* Li₂MgNi₃H₉ (P-3m1), -1.5% biaxial strain parallel to (0001): r²SCAN D(E) averaged from about 0.4 eV below to about 0.4 eV above E_F 0.130 states/eV per atom, energy relative to the unstrained structure 1.801 meV atom⁻¹, ⟨σ_∥⟩ (tension positive) -2.762 GPa
* RhCu4Ag4 (I4/mmm): GGA-PBEsol volume 14.0 Å^3/atom